First-principles data

formula & case & functional & remark & C_Q (e²qQ/h) of ¹⁷O [MHz] \\
\hline
amorphous InGaZnO4 with a low mass density of 5.53 g cm⁻³ & O atom (bonded to 2 In and 1 Ga at 1.81 to 2.23 Å), defect-free, quenched sample 5 & LAK on r²SCAN geometries & such values missed their lab check; a learned potential made the glass & 5.04 \\